First-principles data

crystal & case & method & remark & Si 2p chemical shift relative to the same atom in the absence of the defect [eV] \\
\hline
SiO2 on Si(111) & Si atom (bonded to 1 H at 1.50 Å and 4 O at 1.65 to 1.78 Å; bonded to the added H; 5.1 Å into the amorphous SiO2 from the interface) at interstitial H (charge -1; 6.0 Å into the amorphous SiO2 from the interface) in a stack & r2SCAN ΔSCF on HSE06 geometries & atoms' shifts narrowly missed their lab check; one small model of the interface; the frozen core made Si's shifts 12% too large in test molecules & -1.98 \\